DFT results

Crystal; Method; Formation energy from the elements [eV per atom]; expt.
α-sodium metaaluminate; r2SCAN; -2.8; NaAlO2 (Pna21): formation enthalpy -1137.3 kJ/mol (298 K)